formula & space group & method & remark & mixing energy relative to Ta2Se3 and Ta2Te3 in the P21/m structure [meV per atom] \\
\hline
Ta2TeSe2 & Pm & DFT-PBEsol & doubtful: the cells may differ in a second way, such as a distortion that only some of them made, so their differences needn't come from the stated change & 2.877 \\